Calculated properties

PW91 run on YCuCoP2 in I-4m2 finished: mean density of states in a window of roughly ±0.2 eV centred on E_F = 0.343 states/eV per atom